Simulation summary

Within r2SCAN+rVV10, the reaction GeH3CH3(g) → GeH2CH3* + H* (dissociative adsorption) at two bonded surface atoms (bare Si and bare Si) on H/Si(110) surface, H-covered everywhere but the reaction site (1.25 nm² slab cell) (remark: not checked against measurements) is found to have an adsorption energy prior to reaction, negative for binding of -0.57 eV and a product energy referenced to the separated reactants of -2.46 eV.